Simulation summary

crystal & space group & theory & remark & mixing energy relative to Sn2Ge2SeTe3 and Sn2Pb2SeTe3 in the R3m structure [meV/atom] \\
\hline
GePbSeSn2Te3 & Pm & DFT (LDA) & doubtful: it includes the strain energy of another functional's geometry & 12.10 \\